Q: What does r2SCAN give for the (S_Ge + C_Ge) complex in diamond-cubic germanium in Fd3̄m (at the measured lattice, charge 0, atom: Ge with 1 C at 1.94 Å and 3 Ge at 2.46 to 2.51 Å, 1.9 Å from the defect)?
A: The net Bader charge on Ge in the ground state is 0.46 e and the Δq_Bader(Ge) relative to the pristine bulk is 0.46 e.

Task: estimate the HSE06 result for the (Ti_Hf + Mg_Hf) complex in monoclinic hafnium oxide in P2₁/c (charge -1, spin 1/2, about C1 symmetry, nucleus: Mg with 6 O at 2.09 to 2.28 Å, part of the defect, 2.16 Å from the atom with the most spin) (remark: this charge is never the stable one).
Answer: ²⁵Mg nuclear quadrupole coupling constant -6.08 MHz, quadrupole asymmetry parameter 0.59, site spin magnetisation (Voronoi-cell integration) -0.004 electrons, s-orbital spin population in the atom's PAW sphere -0.001 electrons and site-projected net spin of p character (PAW sphere) -0.001 electrons

Q: What does r2SCAN+rVV10 give for the reaction C3H8(g) → CH(CH3)2* + H* (dissociative adsorption; CH(CH3)2 goes to the Ga atom and H to the N atom) at two bonded surface atoms (bare Ga and bare N) on bare GaN (112̄0) surface (1.14 nm² cell) (remark: charges from the smooth valence density)?
A: The AIM charge of the reacting N atom in the transition structure is -1.54 e, the AIM charge of the reacting Ga atom in the transition structure is 1.56 e, the AIM charge of the reacting C atom in the transition structure is -0.35 e and the AIM charge of the reacting H atom in the transition structure is 0.34 e.

Task: estimate the PBE0-D3(BJ)/SMD//B3LYP-D4 with no outer waters result for the aqueous complexation reaction [Ge(OH)₆]²⁻ + C₂H₆O₂ = [Ge(C₂H₄O₂)(OH)₄]²⁻ + 2 H₂O (ligand, in any protonation state: ethylene glycol) (remark: not checked against measurements, and ωB97M-V/SMD's mean absolute error on binding constants is 9.3 log units).
Answer: log K at 25 °C 3.7

Task: estimate the PBEsol ΔSCF on r2SCAN+rVV10 geometries result for a C atom (in C2H3O2; bonded to 3 H and C) of the adsorbed product of the step OH* + AcOH → OAc* + H2O on hydroxylated β-Ga2O3(010), with 5.8 terminal OH and 5.8 bridging OH per nm² (coverage 0.73 per nm²) (remark: its lab check passed, but had no case like this; the product may have lower forms).
Answer: C 1s binding energy (referenced to the vacuum level of the adsorbate-free surface, calibrated to one measured line) 290.63 eV

Q: What does LAK on r2SCAN geometries give for a Zn atom (bonded to 4 O; 2.51 Å from the defect) at interstitial H (charge -1; as a hydroxyl; nearest metals Zn at 2.4 Å, Zn at 2.5 Å, In at 2.7 Å, In at 3.0 Å and Zn at 3.1 Å) in amorphous In-Ga-Zn-O (In:Ga:Zn = 5:1:3) (remark: such values missed their lab check; a learned potential made the glass; it may ionize in a larger cell; metals trap two of the electrons, and in HSE06 such forms are almost never as stable as charge +1)?
A: The ⁶⁷Zn NMR quadrupolar coupling parameter C_Q is 26.2 MHz.

Q: What does RPBE at r2SCAN's lattice give for the (Mg_Zr + C_O) complex in m-zirconia (charge -2, at a 3-fold site of O, C1 symmetry)?
A: The length of the defect's C-O bond is 1.537 Å.

Task: estimate the RPBE//r2SCAN+rVV10 result for the reaction O-Sc(C5H5)2* + H2O → O-Sc(C5H5)(OH)* + CpH (co-reactant's ligand exchange; following O-H* + ScCp3 → O-Sc(C5H5)2* + CpH; the grafted Sc is bonded to one O and one OH of the surface) on hydroxylated α-cristobalite SiO₂(101) (single silanols, 4.9 OH/nm²) (1.63 nm² cell) (remark: r2SCAN+rVV10 missed its lab check on barriers; the path ends above the lowest product, and the step's own rise may be far lower).
Answer: maximum rise in energy from any state to a later one on the full reaction and desorption profile 0.97 eV

Q: What does TASK give for near-interface In_Hf in an a-HfO₂/a-In₃GaZn₂O₈ stack (0.7 Å into the amorphous HfO2 from interface 2, at a site bonded to 8 O) (remark: one site in one model; one charge is only metastable; the glass itself may hold the carrier; the same calculation in HSE06 missed its lab check)?
A: The ε(0/-1) − E_VBM, a-In₃GaZn₂O₈ is -0.15 eV.

Task: estimate the r2SCAN result for an In atom (bonded to 6 O; to 5 O without the defect; 2.61 Å from the defect) at an O vacancy holding two H (charge +2; as one H on metal and a hydroxyl; the missing O was bonded to 4 In; nearest metals In at 2.1 Å, In at 2.1 Å, In at 2.4 Å, In at 2.6 Å and In at 3.5 Å) in amorphous In2O3 (remark: not checked against measurements; a learned potential made the glass; without the cell's charged background, about 0.2 eV higher per unit of positive charge; with the core hole its sign may differ).
Answer: ΔEB(In 1s, initial state) with respect to the pristine-film In average 0.66 eV and initial-state In 1s core-level binding energy shift relative to the same atom in the defect-free structure 0.40 eV

Task: estimate the ωB97M-V//ωB97X-D3(BJ) result for the gas-phase dissociation Se(NEt2)(OH)⁻ → Se(NEt2) + OH⁻ (remark: not checked against measurements).
Answer: 0 K dissociation energy 1.10 eV

Task: estimate the r2SCAN result for C interstitial migration in zincblende aluminum arsenide (path: the lowest for long-range travel, charge -2) (remark: a rival form or path lies close; not checked against measurements).
Answer: activation energy for migration under hydrostatic strain, volume change -1.5% 0.958 eV, activation energy for migration under hydrostatic strain, volume change +1.5% 0.876 eV, minimum hopping barrier among orientations at ε_biaxial = -2% in the (001) plane 1.094 eV, minimum hopping barrier among orientations at ε_biaxial = +2% in the (001) plane 0.946 eV, activation energy for migration in the most favorable orientation, uniaxially stressed along [110] to -1% strain 1.015 eV and activation energy for migration in the most favorable orientation, uniaxially stressed along [110] to +1% strain 0.962 eV

Q: What does TASK on r2SCAN+rVV10 geometries give for a shorted thin-film capacitor of wurtzite-structured Al₀.₆₇Sc₀.₃₃N(0001) with Ti-terminated TiN(111) as top and bottom electrodes (8 cation planes thick, ordered alloy with zigzag chains of the rarer cation, rock-salt TiN strained to fit the film, single domain, with 1/3 O added for each outermost cation at its top interface, polarized away from the top interface) (remark: not checked against measurements; the electrode is strained by up to 5.6%; an interface reacted; sensitive to spin; carriers spilled into the film in r2SCAN+rVV10, so barriers and fields reflect a pinned band edge, not the interface)?
A: The out-of-plane electric field Ez inside the film (negative if antiparallel to P) is 12.6 MV/cm.

Q: What does LAK on r2SCAN geometries give for an In atom (bonded to 4 O; to 5 O without the defect; 3.50 Å from the defect) at interstitial H (charge +1; as a hydroxyl; nearest metals In at 2.5 Å, In at 2.5 Å, In at 2.6 Å, In at 2.7 Å and In at 3.5 Å) in amorphous ternary oxide containing indium and zinc in a mole ratio of 1 to 2 (remark: such values missed their lab check, which had only other elements; a learned potential made the glass; includes a lasting rearrangement of the glass)?
A: The ¹¹⁵In nuclear quadrupole coupling constant (C_Q) is -306 MHz.

Q: What does HISS give for the (V_O + Ga_Zn) complex in wurtzite zinc oxide (net spin 0 μB at charge +3 and 1 μB at charge +2, in a metastable form at charge +3) (remark: one charge is never the lowest (negative U); the pair isn't bound at some charges)?
A: The generalized coordinate change ΔQ, charge states +3/+2 is 5.63 amu^½ Å and the max. atomic displacement, +3/+2 is 0.53 Å.

Q: What does HSE06 on r2SCAN+rVV10 geometries give for wurtzite AlN with Fe on 8.33% of the cation sites (stress-free, one quasi-random Al44Fe4N48 cell, lowest unconstrained path found for polarization reversal in 48 formula units)?
A: The calculated bandgap energy (at the transition state) is 3.07 eV.

Task: estimate the harmonic transition-state theory on optB88-vdW//rev-vdW-DF2 result for the reaction of adsorbed N₂H₄ with adsorbed Cl to give adsorbed NH₂NH and adsorbed HCl on Mo(110) pre-covered with 5.3 Cl atoms per nm² (1.12 nm² cell) (remark: the same calculation in rev-vdW-DF2 missed its lab check on clean surfaces' barriers; the layer rearranges into a higher form than its reference, and a lower one may exist).
Answer: log10 k_fwd (s⁻¹ per site, unit coverages) at 200 °C 0.1, log10 k_fwd (s⁻¹ per site, unit coverages) at 300 °C 2.5 and log10 k_fwd (s⁻¹ per site, unit coverages) at 400 °C 4.2

Q: What does rev-vdW-DF2 give for the reaction Si₃H₈* → SiH₃SiH₂SiH₂* + H* on Ni/Si-terminated NiSi(111) precovered with 1.9 (Cp) per nm² (1.54 nm² cell) (remark: this method missed its lab check on clean surfaces' barriers; getting through the layer probably has a higher barrier; the clean surface's cell may differ in width)?
A: The ΔETS relative to the clean surface (gas-phase reference for both) is 0.17 eV.

Task: estimate the DD-PBE0 on HSE06 geometries result for Co on Ti's site in anatase TiO2 in I41/amd (charge +2, spin 3/2, about C1 symmetry, nucleus: O with 3 Ti at 1.91 to 2.00 Å, 4.21 Å from the atom with the most spin, mean of 2 alike) (remark: a lower, rearranged state exists; the sign means little, as η is near 1).
Answer: ¹⁷O nuclear quadrupole coupling e²Qq/h -1.08 MHz

Task: estimate the binary-encounter-Bethe (BEB) theory on G0W0 levels//ωB97X-D3(BJ) result for gaseous Si(OMe)3(dmp) (name: (3-dimethylaminopropyl)trimethoxysilane) (remark: not checked against measurements).
Answer: incident electron energy at maximum ionization cross section 76 eV

Q: What does r2SCAN give for interstitial O near the interface of amorphous Al2O3 on amorphous InGaZn4O7 (5.1 Å into the amorphous Al2O3 from interface 1, bonded to 3 Al at charge 0, bonded to 3 Al at charge -2, Fermi level at the VBM of amorphous InGaZn4O7, against O2 molecules) (remark: one site in one model; not converged with the cell's size; not checked against measurements)?
A: The formation energy, charge state -2 is 3.14 eV.

Task: estimate the r2SCAN result for a Ga atom (bonded to 4 O; 3.05 Å from the defect) at an O vacancy with two H 2.7 and 4.2 Å away (charge +2; as one H on metal and a hydroxyl; the missing O was bonded to 3 Ga; the metals nearest to the vacant site are Ga at 2.0 Å, Ga at 2.1 Å, Ga at 2.4 Å, Ga at 2.8 Å and Ga at 3.4 Å) in amorphous ternary oxide containing gallium and zinc in a mole ratio of 5 to 1 (remark: not checked against measurements; a learned potential made the glass; without the cell's charged background, about 0.2 eV higher per unit of positive charge; with the core hole its sign may differ).
Answer: ΔEB(Ga 1s, initial state) with respect to the pristine-film Ga average 0.31 eV and initial-state Ga 1s core-level binding energy shift relative to the same atom in the defect-free structure -0.06 eV

Q: What does HSE06 give for Pt_Ga in ordered Ga₀.₇₅Al₀.₂₅P in P4̄3m (an ordered alloy) (remark: spin-orbit coupling matters here, and is left out; less sure for a partly filled d or f shell)?
A: The (+1/0) level relative to the valence band maximum is 0.53 eV, the (+1/0) level's depth below the conduction band minimum is 1.76 eV, the (0/−1) level relative to the valence band maximum is 1.14 eV, the (0/−1) level's depth below the conduction band minimum is 1.15 eV, the (−1/−2) level relative to the valence band maximum is 1.50 eV and the (−1/−2) level's depth below the conduction band minimum is 0.79 eV.

Q: What does RPBE on rescaled r2SCAN geometries give for Heᵢ in VSi₂ (vanadium disilicide) in P6₂22 (another low site, He next to 2 V and 2 Si, 1.50 Å from the nearest ideal Si site) (remark: not checked against measurements)?
A: The energy relative to the most stable r2SCAN site (He with 1 V and 2 Si neighbors) excluding zero-point energy is 0.07 eV.